Computed values

cubic pyrochlore lead pyrotantalate
functional: RPBE
theoretical smallest valence-to-conduction band gap at the same k-point: 1.718 eV

TiZrPbSrO6 [Pmm2]
functional: GW (G0W0@PBE)
theoretical smallest valence-to-conduction band gap at the same k-point: 4.320 eV